DFT results

Ga2PdLi (space group Fm-3m) by PBEsol + Boltzmann transport with electron-phonon scattering (remark: the same calculation in r2SCAN missed its lab check) -> resistivity due to electron-phonon scattering at 295 K 9.88 μΩ·cm, EMFP at 295 K (ρλ product / phonon-limited resistivity) 11.2 nm
alpha-quartz SiO2 (space group P3221), Hf on Si's site next to a vacancy of O, charge -1, spin 1/2, about C1 symmetry by r²SCAN on HSE06 geometries (remark: a lower, rearranged state exists) -> net spin magnetization summed over all Hf sites 0.53 electrons, net spin magnetization summed over all O sites 0.28 electrons, net spin magnetization summed over all Si sites 0.19 electrons